Crystal, System, Method, Remark, Result
cyclo[CCHCHCHCH] adsorbed on Si-terminated PtSi(011) (axes b < a < c) precovered with 15.8 Si per nm², 1.58 nm² cell, rev-vdW-DF2, this method missed its lab check on clean surfaces; the surface itself rearranges; the search may have missed a lower arrangement of the layer, formation energy (against CH4(g) and H2(g)) 5.21 eV; change in adsorption energy from the clean surface (positive if weaker) -0.13 eV
"SiH2CH3 adsorbed on the Cl-precovered (8.5 nm⁻²), Co/Si-terminated CoSi(100) surface", lateral cell area: 1.17 nm², RPBE//rev-vdW-DF2, "the same calculation in rev-vdW-DF2 missed its lab check on clean surfaces; the surface itself rearranges; the layer rearranges into a higher form than its reference, and a lower one may exist", "formation energy (against CH4(g), SiH4(g) and H2(g)) 1.68 eV; change in adsorption energy from the clean surface (positive if weaker) 1.92 eV"
H interstitial near the amorphous Al2O3/monolayer MoS2 interface, "0.4 Å into the amorphous Al2O3 from interface 1, bonded to 1 O at charge +1, bonded to 1 S at charge -1, Fermi level at the VBM of monolayer MoS2, against H2 molecules", HSE06+D3(BJ), one site in one model; not checked against measurements, formation energy (charge +1) -2.22 eV; formation energy (charge -1) 3.22 eV
substitutional C on the Si site near the SiO2/4H-SiC(1-100) interface, "1.3 Å into the 4H-SiC from interface 2, at a site bonded to 3 C + 1 O, Fermi level at the VBM of 4H-SiC, against graphite and Si", r2SCAN, one site in one model; not checked against measurements, formation energy (charge +1) 5.22 eV; formation energy (charge 0) 4.74 eV; formation energy (charge -1) 8.10 eV; formation energy (charge -2) 11.19 eV
"AlH(CH3) on the Al-precovered (15.8 atoms nm⁻²), Al/Rh-terminated RhAl(110) surface", lateral cell area: 1.01 nm², r²SCAN+rVV10//rev-vdW-DF2, the same calculation in rev-vdW-DF2 missed its lab check on clean surfaces; the surface itself rearranges; an adsorbed state may be short-lived, formation energy (against Al(s) and CH4(g)) 0.25 eV
cyclo[C(CH2CH3)(O)CHCCCH] adsorbed on Ir(100), -, RPBE//rev-vdW-DF2, the same calculation in rev-vdW-DF2 missed its lab check, "formation energy (against CH4(g), H2O(g) and H2(g)) 9.16 eV"
O interstitial in amorphous In-Ga-Zn-O (In:Ga:Zn = 5:1:3), "where the defect of charge 0 is a peroxide species, first O coordinated to Zn at 1.97 Å and In at 2.35 Å, second to In at 2.11 and 2.16 Å, EF at the bottom of the conduction band, with respect to 1/2 O2", HISS, "a learned potential made the glass; not checked against measurements, and a related check on crystals missed; one site in one model", formation energy (charge -2) -1.03 eV
V_Si near the HfO2/Si(001) interface, "3.0 Å into the Si from interface 2, the lower (001) face of Si against HfO2, at a site bonded to 4 Si, Fermi level at the VBM of Si, against Si", HSE06, one site in one model; a broken-symmetry spin state; not checked against measurements, formation energy (charge 0) 3.70 eV